Simulation summary

Task: estimate the HSE06 on r2SCAN+rVV10 geometries result for a monolayer of GeSe isostructural with SnS (at -2% biaxial strain, relaxed from a polar start) (remark: not checked against measurements).
Answer: 2D electric polarization in the plane of the sheet 499 pC/m and metal-ion effective charge averaged over its polar off-centering 5.0 e

Q: What does ωB97M-V//r2SCAN+rVV10 give for the reaction O-H* + Mo(NtBu)2(NMe2)2 → O-Mo(NtBu)2(NMe2)* + HNMe2 (Mo(NtBu)2(NMe2)2 = bis(tert-butylimido)bis(dimethylamido)molybdenum) on model SiOCH: methylated a-SiO<sub>2</sub>, 2.8 Si-CH<sub>3</sub> nm⁻², 1.4 OH nm⁻² (1.45 nm² cell) (remark: not checked against measurements; one patch of a glass that a learned potential made; the slab may have a lower form)?
A: The final-state energy with products adsorbed, relative to reactants at infinite separation is -1.89 eV, the reaction energy to the fully separated products, referenced to the separated reactants is -1.03 eV and the desorption energy of the gaseous by-product is 0.86 eV.

Task: estimate the ωB97M-V//ωB97X-D3(BJ) result for electron-impact polar dissociation of Al(SiH<sub>3</sub>) gas to SiH<sub>3</sub>⁻ + Al⁺ (remark: not checked against measurements).
Answer: thermochemical onset at 0 K 6.68 eV

Task: estimate the r2SCAN result for a Ga atom (bonded to 4 O at 1.80 to 1.90 Å) in a-InGaZnO<sub>4</sub> obtained at a quenching rate of 3 K ps⁻¹ (defect-free, quenched sample 2) (remark: such values missed their lab check; a learned potential made the glass).
Answer: gallium-71 quadrupolar coupling C_Q -15.1 MHz and asymmetry η<sub>Q</sub> of the quadrupole coupling tensor 0.43